Simulation summary

hexagonal LaY₂Si₆ (P6/mmm)
functional: r²SCAN
electric field gradient V_zz at Si: -2.31 ×10²¹ V/m²
quadrupole asymmetry parameter for silicon: 0.46

trigonal RbKSeO₃ (P-3m1)
functional: r²SCAN
electric field gradient V_zz at Rb: 1.43 ×10²¹ V/m²
quadrupole asymmetry parameter for rubidium: 0.00
abs(C_Q) for Rb: 4.61 MHz
highest-frequency Rb NQR line: 2.31 MHz
electric field gradient V_zz at Se: -32.7 ×10²¹ V/m²
quadrupole asymmetry parameter for selenium: 0.00

monoclinic C₇H₁₃IO₅ (C2)
functional: r2SCAN+rVV10
electric field gradient V_zz at I: 105 ×10²¹ V/m²
quadrupole asymmetry parameter for iodine: 0.13
abs(C_Q) for I: 1746 MHz
highest-frequency I NQR line: 522 MHz

Tutton salt Cs₂Mn(SeO₄)₂·6H₂O
functional: r2SCAN+U
electric field gradient V_zz at Cs: 3.32 ×10²¹ V/m²
quadrupole asymmetry parameter for cesium: 0.46
abs(C_Q) for Cs: 0.275 MHz
highest-frequency Cs NQR line: 0.058 MHz
electric field gradient V_zz at Mn: -2.40 ×10²¹ V/m²
quadrupole asymmetry parameter for manganese: 0.54

orthorhombic Cs₂PtP₂ (Cmcm)
functional: r2SCAN+rVV10
electric field gradient V_zz at P: 4.32 ×10²¹ V/m²
quadrupole asymmetry parameter for phosphorus: 0.53

Ti3Co4In (P4/mmm)
functional: r²SCAN
electric field gradient V_zz at Co: 1.76 ×10²¹ V/m²
quadrupole asymmetry parameter for cobalt: 0.61
abs(C_Q) for Co: 17.9 MHz
highest-frequency Co NQR line: 3.68 MHz
electric field gradient V_zz at In: 1.23 ×10²¹ V/m²
quadrupole asymmetry parameter for indium: 0.00

cubic La₆Sn₂CO (Fm-3m)
functional: r²SCAN
electric field gradient V_zz at La: -23.0 ×10²¹ V/m²
quadrupole asymmetry parameter for lanthanum: 0.00
abs(C_Q) for La: 115 MHz
highest-frequency La NQR line: 24.5 MHz
electric field gradient V_zz at Sn: 0.00 ×10²¹ V/m²
electric field gradient V_zz at C: 0.00 ×10²¹ V/m²

monoclinic BaZnSn₂S₆ (C2/c)
functional: r2SCAN+rVV10
electric field gradient V_zz at Ba: 6.71 ×10²¹ V/m²
quadrupole asymmetry parameter for barium: 0.03
abs(C_Q) for Ba: 38.3 MHz
highest-frequency Ba NQR line: 19.1 MHz
electric field gradient V_zz at Zn: -7.60 ×10²¹ V/m²
quadrupole asymmetry parameter for zinc: 0.72